Computed values

compound; symmetry; functional; cell volume per atom [Å3/atom]
Si₃GeO₈; P4/mmm; r2SCAN; 8.0